DFT results

- Au at the Σ9 (221)[1-10] symmetric tilt grain boundary in bcc Mo, substituting on the most compressed Mo site, one solute atom per 0.89 nm²: r²SCAN (remark: this method missed its lab check) solute segregation energy, referenced to a substitutional site in bulk Mo (negative values favour segregation) -1.31 eV